{"compound": "m-zirconium oxide", "system": "C(O)-Si(Zr) associate, charge +3, spin 1/2, on the O site with 3 Zr at a mean 2.09 Å, about C1 symmetry, nucleus: O with 1 C at 1.37 Å and 2 Zr at 2.14 to 2.21 Å, 1.37 Å from the atom with the most spin", "method": "r2SCAN on HSE06 geometries", "remark": "in a test radical the isotropic part was over 25% off the all-electron value", "Fermi contact hyperfine coupling a_iso of ¹⁷O [MHz]": -19.4, "A_dip(¹⁷O) (A∥ = A_iso + 2A_dip) [MHz]": -12.7}
{"compound": "β-Ga2O3", "space_group": "C2/m", "system": "Mg on Ga's site next to Mg on Ga's site, charge 0, spin 1, on the Ga site with 4 O at a mean 1.84 Å and the Ga site with 6 O at a mean 2.00 Å, about C1 symmetry, nucleus: O with 3 Ga at 1.87 to 2.02 Å, 3.96 Å from the atom with the most spin", "method": "PBEsol on HSE06 geometries", "Fermi contact hyperfine coupling a_iso of ¹⁷O [MHz]": -17.8, "A_dip(¹⁷O) (A∥ = A_iso + 2A_dip) [MHz]": -21.4, "nuclear quadrupole coupling constant of ¹⁷O [MHz]": 0.76, "N↑ − N↓ in the atom's Voronoi cell [electrons]": 0.269}
{"compound": "zirconium orthosilicate", "space_group": "I4₁/amd, No. 141", "system": "Al(Si)-N(O) associate, charge +3, spin 1/2, about C1 symmetry, nucleus: O with 1 Si at 1.63 Å and 2 Zr at 2.12 to 2.34 Å, 2.86 Å from the atom with the most spin", "method": "r2SCAN on HSE06 geometries", "remark": "in a test radical the isotropic part was over 25% off the all-electron value", "Fermi contact hyperfine coupling a_iso of ¹⁷O [MHz]": -4.79, "A_dip(¹⁷O) (A∥ = A_iso + 2A_dip) [MHz]": -2.03}
{"compound": "θ-aluminium oxide", "system": "Mg(Al)-N(O) associate, charge +1, spin 1/2, on the O site with 3 Al at a mean 1.83 Å and the Al site with 6 O at a mean 1.93 Å, about C1 symmetry, nucleus: O with 1 N at 1.38 Å and 2 Al at 1.86 to 2.23 Å, 1.38 Å from the atom with the most spin", "method": "PBEsol on HSE06 geometries", "Fermi contact hyperfine coupling a_iso of ¹⁷O [MHz]": -10.5, "A_dip(¹⁷O) (A∥ = A_iso + 2A_dip) [MHz]": -37.2, "nuclear quadrupole coupling constant of ¹⁷O [MHz]": -10.9, "N↑ − N↓ in the atom's Voronoi cell [electrons]": 0.214}